With r2SCAN, we obtain for Mn₂Ni₃Ga in P3̄m1 a Bader partial charge averaged over Mn sites of 0.63 e, a Bader partial charge averaged over Ni sites of -0.48 e and a Bader partial charge averaged over Ga sites of 0.20 e. With r2SCAN, we obtain for TbAl₃ in R3̄m a Bader partial charge averaged over Tb sites of 1.19 e and a Bader partial charge averaged over Al sites of -0.40 e. With r2SCAN+U, we obtain for CaNiF₄ in C2/c a Bader partial charge averaged over Ca sites of 1.70 e, a Bader partial charge averaged over Ni sites of 1.49 e and a Bader partial charge averaged over F sites of -0.80 e. Calculations on AgBiO₂ in P2₁/m with r2SCAN+rVV10 yield a Bader partial charge averaged over Ag sites of 0.49 e, a Bader partial charge averaged over Bi sites of 1.88 e and a Bader partial charge averaged over O sites of -1.19 e.